Calculated properties

Formula & Space group & Case & Method & Softest optical mode frequency at q = 0 (negative if unstable) [cm^-1] & Direction-averaged optical dielectric constant & Static refractive index n(0) averaged over directions \\
\hline
YBi3O4Se2 & Amm2 & -0.5% biaxial strain in the (001) plane & PBEsol & 68.49 & 10.50 & 3.241 \\
I₄Na₂Pb & Cmmm & -2.4% biaxial strain in the (001) plane & r2SCAN & 33.15 & 4.122 & 2.030 \\